{"compound": "Be₃Hg₂Se₃Te₂", "space_group": "Cm, No. 8", "method": "evGW0@r2SCAN", "calculated direct band gap [eV]": 1.435}